DFT results

r2SCAN predicts that the trigonal SnPb3C2Ge2(11-20) surface (space group No. 156) (10.3 Å slab) has a work function of 4.40 eV.
PBE gives the (11-20) facet of rhombohedral NiPd intermetallic (space group No. 166) (8.1 Å slab) a work function of 4.64 eV.
revPBE predicts that the (100) facet of monoclinic Mn2Fe3 intermetallic (space group No. 12) (10.4 Å slab) (remark: doubtful) has a work function of 4.24 eV.
vdW-DF-cx predicts that the (010) surface of Sc2AlN3 (space group C2/c) (4.6 Å film) has a work function of 3.40 eV.
When NbN (phase not stated) is measured, the work function is 3.92 eV. PBE predicts that the WC-type NbN(11-20) surface (space group No. 187) (5.9 Å slab) has a work function of 4.01 eV.
RPBE gives the (111) facet of cubic Co3Mn intermetallic (space group No. 221) (3.9 Å slab) (remark: doubtful) a work function of 5.01 eV.
PBEsol predicts that the tetragonal LaSbTe(100) surface (space group No. 129) (11.1 Å slab) has a work function of 4.24 eV.
r2SCAN gives the orthorhombic hafnium titanium carbide HfTiC(010) surface (space group No. 65) (3.8 Å slab) a work function of 3.81 eV.
PBEsol gives the orthorhombic zirconium titanium nitride Zr2TiN3(001) surface (space group No. 71) (4.7 Å slab) a work function of 3.13 eV.
optB88-vdW gives the (110) facet of tetragonal Ti4AgCu intermetallic (space group No. 123) (8.2 Å slab) a work function of 4.08 eV.
PBE predicts that the (10-10) facet of hexagonal Na2AgSn intermetallic (space group No. 194) (12.6 Å slab) has a work function of 3.05 eV.
PBEsol gives the tetragonal LuNi2B2C(100) surface (space group No. 139) (6.9 Å slab) a work function of 4.35 eV.